First-principles data

crystal; case; method; remark; result
Cl on O's site in amorphous InGaZnO4; at an O site originally bonded to Ga at 1.90 Å, Zn at 2.13 Å, In at 2.18 Å, In at 2.25 Å, Fermi level at the conduction band minimum, against ½Cl2 and ½O2; HSE06 (relaxed in HSE06); "a learned potential made the glass; not checked against measurements; one site in one model; the ion has left its site, so it's more like an interstitial near a neutral vacancy; includes a lasting rearrangement of the glass"; energy required to form the defect in charge state -1 2.75 eV
Mo(cyclo[C(CH₂)CHCHCHCHCH])(ads) on molybdenum (110); -; RPBE//rev-vdW-DF2; the same calculation in rev-vdW-DF2 missed its lab check; ΔEf (vs. Mo(s), CH₄(g), H₂(g)) 8.09 eV
Rh(cod)Cp adsorbed on Rh(111); cod: 1,5-cyclooctadiene; RPBE//rev-vdW-DF2; the same calculation in rev-vdW-DF2 missed its lab check; "formation energy (against Rh(cod)Cp(g)) 0.18 eV; ΔEf (vs. Rh(s), CH₄(g), H₂(g)) 16.02 eV"
Ru(OH) adsorbed on Ru(0001); -; optB88-vdW//rev-vdW-DF2; the same calculation in rev-vdW-DF2 missed its lab check; ΔEf (vs. Ru(s), H₂O(g), H₂(g)) 0.39 eV